Computed values

Task: estimate the r²SCAN result for CaCu4As2 (calcium copper arsenide) (P42/mnm).
Answer: calculated density 6.790 g/cc, mean NN distance 2.524 Å, lattice parameter a 7.457 Å, unit cell dimension c 3.907 Å and average of the 6 shortest interatomic distances from the As site 2.476 Å

Q: What does r2SCAN+D3(BJ) give for 1T-TiSe2 (4 GPa, relaxed from P-3c1)?
A: The calculated density is 5.697 g/cc, the mean NN distance is 2.520 Å and the min. NN distance for Ti is 2.520 Å.
Experimentally, TiSe2 (hexagonal, P-3m1) at ambient pressure has a density of 5.26 g/cm³.

Q: What does r²SCAN give for Ba4Hf3Se10 (barium hafnium selenide) (I4/mmm)?
A: The calculated density is 6.215 g/cc, the mean NN distance is 2.793 Å, the lattice parameter a is 5.198 Å, the unit cell dimension c is 37.07 Å and the average distance from the Se site to the atoms in its nearest-neighbour shell is 2.614 Å.

Task: estimate the r²SCAN result for TlPbCl3 (thallium lead chloride) (Pnma).
Answer: calculated density 5.803 g/cc, mean NN distance 2.952 Å, lattice parameter a 7.894 Å, unit-cell parameter b 4.487 Å, unit cell dimension c 16.74 Å and average distance from the Cl site to the atoms in its nearest-neighbour shell 3.283 Å